First-principles data

MgCd2NpO6 (P2_1/c), recoil-free γ-ray resonance absorption by neptunium-237; r2SCAN; Np IS vs. NpAl2: -63 mm/s